DFT results

Task: estimate the r²SCAN result for ordered In₀.₅Ga₀.₅Sb (R3m, #160).
Answer: mass per unit volume 5.548 g/cm³, ⟨d_NN⟩ 2.716 angstrom, a 4.487 angstrom, lattice parameter c 44.10 angstrom and ⟨d⟩ from the Sb site to its 4 NNs 2.752 angstrom

Task: estimate the r²SCAN result for MgRuIrAl (F-43m).
Answer: mass per unit volume 10.27 g/cm³, ⟨d_NN⟩ 2.625 angstrom, a 6.063 angstrom and ⟨d⟩ from the Al site to its 8 NNs 2.625 angstrom

Q: What does HSE give for PbK₂I₄ (C2/m, #12)?
A: The mass per unit volume is 4.153 g/cm³, the ⟨d_NN⟩ is 3.347 angstrom, the a is 15.91 angstrom, the b-axis length is 4.669 angstrom, the lattice parameter c is 9.993 angstrom and the β angle of the conventional unit cell is 121.4 degrees.

Q: What does r²SCAN give for Ga₂Zn₃Pd₃Ba₃Si (Cm, #8)?
A: The mass per unit volume is 6.251 g/cm³, the ⟨d_NN⟩ is 2.709 angstrom, the a is 7.612 angstrom, the b-axis length is 13.22 angstrom, the lattice parameter c is 6.315 angstrom and the β angle of the conventional unit cell is 113.7 degrees.

Task: estimate the HSE result for RaNaSF (P4/nmm).
Answer: mass per unit volume 5.194 g/cm³, ⟨d_NN⟩ 2.750 angstrom, a 4.402 angstrom, lattice parameter c 9.899 angstrom and ⟨d⟩ from the Na site to its 4 NNs 2.779 angstrom

Q: What does r²SCAN give for Zn₂AgBa (R3̄m, #166)?
A: The mass per unit volume is 6.083 g/cm³, the ⟨d_NN⟩ is 2.821 angstrom, the a is 4.529 angstrom, the lattice parameter c is 17.33 angstrom and the ⟨d⟩ from the Ag site to its 6 NNs is 2.652 angstrom.

Task: estimate the GGA-PBEsol result for TiTaN₂ (P31m, #157).
Answer: mass per unit volume 9.914 g/cm³, ⟨d_NN⟩ 2.041 angstrom, a 5.113 angstrom, lattice parameter c 5.700 angstrom and first-shell ⟨d⟩ at the Ti site 2.087 angstrom

Task: estimate the r²SCAN result for ZnV₅ (Cmmm, #65).
Answer: mass per unit volume 6.654 g/cm³, ⟨d_NN⟩ 2.498 angstrom, a 4.320 angstrom, b-axis length 12.13 angstrom, lattice parameter c 3.048 angstrom and ⟨d⟩ from the Zn site to its 14 NNs 2.781 angstrom